Task: estimate the r2SCAN meta-GGA result for Li3PtSn (space group R3m).
Answer: formation energy -0.6 eV atom⁻¹

Task: estimate the DFT (PBE) result for Fe2V2O7 (space group C2/m).
Answer: density 4.02 g/cc, cohesive energy of the solid 5.73 eV atom⁻¹ and density of states at the Fermi level 0.61 per eV per atom

Task: estimate the r2SCAN+rVV10 result for Eu3SnI8 (space group P-3m1) (remark: the magnetic order is undecided).
Answer: largest atom-resolved magnetic moment 6.93 Bohr magnetons, saturation magnetization 0.48 T and E(lowest non-FM order) − E(FM) 0.0 meV per magnetic atom

Q: What does r2SCAN meta-GGA give for Pt$_{2}$CoFe (space group P4/mmm, No. 123)?
A: The formation energy is -0.2 eV atom⁻¹.